DFT results

Task: estimate the HSE06@PBE result for Li16Nb2N8O [R-3] (+1.6% biaxial strain in the (0001) plane, other dimensions held).
Answer: theoretical lowest direct band-gap energy E<sub>dir</sub> 4.573 eV

In the lab, CdFe2O4 (Fd-3m) shows a formation enthalpy of -1069.8 kJ/mol.
Q: What does DFT (PBEsol) give for cadmium ferrite [I4<sub>1</sub>/amd, tetragonal]?
A: The ΔE<sub>f</sub> is -1.18 eV/atom.

Task: estimate the DFT (PBE) result for Ga<sub>2</sub>Ti<sub>2</sub>CeSb [P4mm, tetragonal] (pressure: 2 GPa).
Answer: volume change -2.990 %

Q: What does PBE+D3(BJ) give for ZrHfS<sub>2</sub>Se<sub>2</sub> [P-3m1, trigonal] (+2% isotropic strain within the (0001) plane) (remark: without LO-TO splitting)?
A: The maximum zone-center phonon frequency (no LO-TO splitting) is 306 1/cm.

Q: What does DFT (PBEsol) give for Na3AgS2 [Ibam] (-0.5% biaxial strain in the (001) plane) (remark: without LO-TO splitting)?
A: The maximum zone-center phonon frequency (no LO-TO splitting) is 323 1/cm.

Q: What does r2SCAN meta-GGA give for Au9In2Sn [P-3m1]?
A: The ΔE<sub>f</sub> is -0.07 eV/atom.

Q: What does PBE+D3(BJ) give for ZrHf<sub>4</sub>Se<sub>10</sub> [P-3m1, trigonal] (+2.4% isotropic strain within the (0001) plane)?
A: The volume is 25.2 Å³ per atom.

Task: estimate the DFT (PBEsol) result for MgZn3O4 [Amm2] (-3.6% biaxial strain in the (010) plane).
Answer: volume 12.0 Å³ per atom